Computed values

Crystal & Symmetry & Case & experimental value & Theory & Remark & Surface energy [J/m2] \\
\hline
IrNiGe2 & Pmn21 & (100) surface, 7.3 Å film & - & DFT-PBE & - & 1.5 \\
RhCoAl$_{2}$ & P4/mmm & (110)-oriented surface, 8.3 Å thick film & - & DFT-PBE & - & 2.0 \\
Ti3MoCN & Imm2 & (010)-oriented surface, 4.2 Å film & - & PET-OMat-S (machine-learned potential) & - & 1.8 \\
stishovite (silica) & - & (100)-oriented surface, 10.6 Å thick film & SiO2 (phase not stated): mean surface energy = 0.287 J/m² (surface free energy in vacuo) & LDA (VWN) & doubtful: it includes the strain energy of another functional's geometry & 1.6 \\
Sc$_{3}$CoC$_{4}$ & Immm & (100)-oriented surface, 6.8 Å thick film & - & PW91 & doubtful: it includes the strain energy of another functional's geometry & 2.4 \\
hexagonal close-packed lutetium & - & (0001)-oriented surface, 10.9 Å thick film & - & PET-OMat-S (machine-learned potential) & - & 0.9 \\
TiW & Cmmm & (100)-oriented surface, 7.8 Å thick film & - & SevenNet-l3i5 (machine-learned potential) & - & 2.8 \\
Pb$_{3}$C$_{2}$Ge & P3m1 & (11-20)-oriented surface, 4.0 Å thick film & - & DFT-PBE & - & 0.5 \\
Sr$_{3}$GaN$_{3}$ & P6$_{3}$/m & (0001)-oriented surface, 5.4 Å thick film & - & DFT-PBEsol & - & 0.6 \\
δ-AuSn & P6$_{3}$/mmc & (10-10)-oriented surface, 11.5 Å thick film & - & r2SCAN+D3(BJ)-ATM & doubtful: it includes the strain energy of another functional's geometry & 0.8 \\
TaSiC$_{2}$ & R3m & (11-20)-oriented surface, 4.8 Å thick film & - & DFT-PBE & - & 1.9 \\
Nb$_{4}$C$_{3}$ & R3m & (11-20)-oriented surface, 6.2 Å thick film & - & DFT-PBEsol & - & 3.4 \\
Ge$_{5}$Si$_{2}$C$_{3}$ & R3m & (11-20)-oriented surface, 5.2 Å thick film & - & DFT-r2SCAN & doubtful: it includes the strain energy of another functional's geometry & 0.9 \\
B2 nickel monoaluminide & Pm-3m & (110)-oriented surface, 4.1 Å thick film & - & SevenNet-l3i5 (machine-learned potential) & - & 1.4 \\
C40 VSi2 & P6422 & (0001) surface, 12.6 Å film & - & WC & doubtful: it includes the strain energy of another functional's geometry & 2.3 \\
ordered NiGe$_{0.5}$Si$_{0.5}$ & P2$_{1}$ & (001)-oriented surface, 14.1 Å thick film & - & DFT-PBE & - & 0.7 \\
TiPt$_{8}$ & I4/mmm & (001)-oriented surface, 7.9 Å thick film & - & DFT-r2SCAN & doubtful: it includes the strain energy of another functional's geometry & 2.3 \\
hexagonal nickel(II) sulfide & - & (10-10)-oriented surface, 8.8 Å thick film & - & DFT-PBEsol & - & 0.6 \\
Na$_{2}$MgPb & P6$_{3}$/mmc & (10-10)-oriented surface, 17.8 Å thick film & - & DFT-PBE & - & 0.6 \\
ordered PtGe$_{0.5}$Si$_{0.5}$ & Pmn2$_{1}$ & (100)-oriented surface, 3.7 Å thick film & - & PET-MAD-S 1.6 (machine-learned potential) & - & 1.0 \\
Fe$_{2}$CoCu & Pmmm & (110)-oriented surface, 4.0 Å thick film & - & SevenNet-0 (machine-learned potential) & - & 1.7 \\
TiTaNbMo$_{3}$ & Cmm2 & (010)-oriented surface, 9.1 Å thick film & - & PET-OMat-S (machine-learned potential) & - & 2.3 \\
TiTaCAl & R3m & (11-20)-oriented surface, 6.1 Å thick film & - & optB88-vdW & doubtful: it includes the strain energy of another functional's geometry & 2.6 \\
InGa$_{2}$PSb$_{2}$ & P3m1 & (11-20)-oriented surface, 6.5 Å thick film & - & DFT-PBE & - & 0.4 \\
BeCdSn2P4 & I-4 & (100) surface, 5.7 Å film & - & PBE+D3 & doubtful: it includes the strain energy of another functional's geometry & 0.9 \\
anatase TiO2 & I41/amd & (110) surface, 6.6 Å film & TiO2 (anatase, I41/amd): mean surface energy = 0.74 J/m² (anhydrous surface) & r2SCAN+rVV10 & doubtful: it includes the strain energy of another functional's geometry & 1.7 \\
rutile-type vanadium(II) fluoride & - & (001)-oriented surface, 4.9 Å thick film & - & DFT-PBE & - & 1.0 \\
NiFe & P-6m2 & (11-20)-oriented surface, 6.2 Å thick film & - & DFT-PBEsol & - & 2.6 \\
CaF2-type nickel disilicide & - & (110)-oriented surface, 9.6 Å thick film & - & DFT-PBE & - & 1.1 \\
LaAu$_{3}$ & P6$_{3}$/mmc & (0001)-oriented surface, 4.7 Å thick film & - & vdW-DF-cx & doubtful: it includes the strain energy of another functional's geometry & 1.4 \\
Li$_{2}$AgCl$_{3}$ & Immm & (010)-oriented surface, 13.1 Å thick film & - & PW91 & doubtful: it includes the strain energy of another functional's geometry & 0.1 \\
ThFe$_{2}$CSi & Cmcm & (100)-oriented surface, 3.9 Å thick film & - & DFT-PBEsol & - & 2.3 \\